perovskite-structured LaLuO$_{3}$, pseudomorphic (001) layer, equibiaxial strain +3%, crystal symmetry P21/m / r²SCAN+rVV10 (remark: not checked against measurements) / mean bond distance around La: 2.494 Å / shortest La–ligand distance: 2.383 Å / La effective coordination number: 5.6 / maximum displacement of lanthanum atoms from their ideal sites: 0.30 Å / mean bond distance around Lu: 2.213 Å / shortest Lu–ligand distance: 2.150 Å
OH-terminated α-cristobalite SiO$_{2}$(101) bearing 4.9 single Si–OH groups per square nanometer, surface O atom (bonded to H and Si, and to Ga of the adsorbate; donating an H bond to O; 0.1 Å below the adsorbate-free surface's top heavy atom) beside the adsorbed product of the step Ga-O-H* + Hf(NMe2)4 → Ga-O-Hf(NMe2)3* + HNMe2 (earlier: GaMe3 binds at O-H and loses Me as CH4, then H2O replaces the grafted group's Me with OH, releasing CH4 (twice)), adsorbed at a surface density of 0.61 × 10¹⁴ per cm² / r²SCAN on r²SCAN+rVV10 geometries (remark: the product may have lower forms) / ground-state QTAIM charge of O: -1.47 e / final-state partial charge on O from Bader analysis, including the charge of the core hole: -0.92 e
monoclinic Ga$_{2}$O$_{3}$ [C2/m], prototype: β-Ga2O3, cell: b < c < a, beta = 104°, uniaxial strain ⊥ (001), lateral cell vectors fixed / RPBE / tensile Cauchy stress σ at a strain of 1.2%: 3.44 GPa / tensile Cauchy stress σ at a strain of 3%: 8.24 GPa / tensile Cauchy stress σ at a strain of 6%: 15.4 GPa / tensile Cauchy stress σ at a strain of 7.5%: 18.2 GPa / tensile Cauchy stress σ at a strain of 9%: 20.7 GPa
monoclinic HfZrO$_{4}$ [Pc], nearest-neighbor $\mathrm{V_{O}}$–$\mathrm{F_{O}}$ pair, ordered alloy, lowest-energy configuration for each charge state / r2SCAN meta-GGA (remark: not checked against measurements) / (+1/0) level relative to the valence band maximum: 4.08 eV / pressure derivative of the (+1/0) level position above the valence-band maximum: 9 meV/GPa / rate of change with pressure of E$_{C}$ − E$_{T}$ for the (+1/0) level: 4 meV/GPa
phosphosilicate glass (P/Si molar ratio 0.125, simulated as Si$_{32}$P$_{4}$O$_{74}$), one N2 molecule, most stable location in one simulation box, center-to-nearest-atom distance in undisturbed glass: 3.21 Å, shortest contact: N···O 3.08 Å / rev-vdW-DF2 on r²SCAN+rVV10 geometries (remark: not checked against measurements; the glass is a bond-switching model) / dissolution energy (referenced to the free gas, negative if favorable): -0.32 eV
the reaction CH3CCH* → CH3CC* + H* on Al-terminated θ-CuAl2(001) / optB88-vdW//rev-vdW-DF2 (remark: not checked against measurements; the surface itself rearranges) / ΔE$_{rxn}$ (species adsorbed separately): 0.83 eV
monoclinic HfO2 [P21/c], Li on Hf's site, net spin 1 μB at charge 0 and 0 μB at charge -1 / HSE06 + one-dimensional multiphonon theory (remark: the host also self-traps holes; from an extrapolated curve; near or past the s-wave limit, so it only shows fast capture; such values missed their lab check badly, and real capture can be far faster) / direct non-radiative multiphonon capture cross-section for holes at 300 K, defect initially in charge state -1: 1.3e-12 cm² / direct non-radiative multiphonon capture cross-section for holes at 150 K, defect initially in charge state -1: 3e-12 cm² / direct non-radiative multiphonon capture cross-section for holes at 450 K, defect initially in charge state -1: 7.7e-13 cm² / hole trapping coefficient at 300 K via direct multiphonon emission, trap charge state -1 prior to capture: 8.7e-06 cm³/s / E$_{a}$ of the hole-capture cross-section σ$_{p}$(T) around 300 K (initial charge state q = -1): -0.03 eV
Si, $\mathrm{O_{Si}}$ center, charge state 0, C_2v symmetry / r2SCAN meta-GGA / mean O–Si distance over 2 neighbors of the defect O atom in a 64-site cell with one k-point: 1.694 Å / total spin magnetic moment: 0 μ_B
clean NiSi(010) (Pnma setting, b the shortest axis), surface Si atom (bonded to 4 Ni and Si, and to Cl and Mo of the adsorbate; 0.2 Å above the adsorbate-free surface's top heavy atom) beside intact adsorbed MoOCl4, adsorbed at a surface density of 0.89 × 10¹⁴ per cm² / r²SCAN+rVV10 (remark: the thin slab distorts; the surface is metastable, as it has a lower form; at best metastable, as a reacted form is lower) / shortest Si-Ni bond distance: 2.33 Å / d$_{max}$(Si–Ni): 2.51 Å / d_Si-Si: 2.51 Å / Si(surface)-Cl(adsorbate) bond distance: 2.27 Å / Si(surface)-Mo(adsorbate) bond distance: 2.54 Å
dissociation of Mo(HBr)NBr* into MoNBr* and HBr* on Mo/N-terminated β-Mo$_{2}$N(001) / RPBE//rev-vdW-DF2 (remark: this method puts whole depositions too far uphill) / ΔE$_{rxn}$ (species adsorbed separately): -0.24 eV
dissociation of adsorbed SiClI$_{3}$ into SiClI$_{2}$* and I* on Si-terminated t-MoSi$_{2}$(112) (tetragonal) / harmonic transition-state theory on rev-vdW-DF2 (remark: this method missed its lab check on barriers; the saddle is mainly another motion than the bond's breaking; further bonds break past the saddle) / log10(k$_{rev}$/s⁻¹) at 300 °C, per site at unit coverages: 8.8 / log10 of the reaction probability per incident gas molecule at 300 °C: 0.0
aqueous cleavage of the Hf-O bond of Hf(OH)3-OTi(OH)3 (a cluster model of doped or mixed HfO2) by HF2⁻, 3 additional explicit H₂O, etchant at 1 mol L⁻¹, path starting with binding of the new group at the metal center / PBE0-D3(BJ)/SMD//B3LYP-D4 (remark: this method missed its lab check; another path, with a much lower barrier, may be taken instead; the metal has fewer neighbors than in many solids, so may react far more easily than its film; the metal may hold too few waters; ωB97M-V's barriers on metals are below measured ones; forms with a further bridge, which can be much lower, were left out) / activation free energy at 25 °C (largest rise from the reactants or any earlier minimum): 63.5 kJ/mol / decadic logarithm of the Eyring–Polanyi rate per bond in s⁻¹ at 25 °C with etchant at 1 mol dm⁻³: 1.7
zinc-blende BP, $\mathrm{Cr_{B}}$ center, defect charge +1, spin moment 2 μ$_{B}$, phonon-electron scattering not included / HSE06 (partly with r²SCAN force constants) + T-matrix and Boltzmann transport (remark: the same calculation in r2SCAN missed its lab check on dopants that give free carriers; leaves out scattering by the defect's spin or reorientation; from a small supercell, whose images affect the defect strongly) / number density of defects degrading the 300 K lattice thermal conductivity by 10%: 1.3e+18 per cm³ / number density of defects degrading the 300 K lattice thermal conductivity by 50%: 2.6e+19 per cm³
gas-phase reaction PtBr → Pt + Br / PBE0-D3(BJ) (remark: spin-orbit coupling is treated only roughly) / reactant Pt-Br distance to the leaving group: 2.266 Å / overall Wiberg-Mayer bond order between the leaving ligand and the rest of the complex: 1.18 / compliance-based force constant of the bond that breaks: 254 N/m / net Bader charge on the leaving group in the reactant: -0.19 e / electronic dissociation energy to unrelaxed fragments: 299 kJ/mol
gas-phase reaction Al(CH3)2Cl → Al(CH2)Cl + CH4 / r²SCAN+rVV10//PBE0-D3(BJ) (remark: not checked against measurements) / molar reaction enthalpy at 298 K: 291.1 kJ/mol
ZnS [F-43m], Mn on Zn's site at the intrinsic stacking fault on (111), charge 0 / r2SCAN meta-GGA / local magnetic moment on Mn in the site adjacent to the fault plane: 4.45 μ_B / local magnetic moment on Mn in the bulk-like region away from the fault: 4.44 μ_B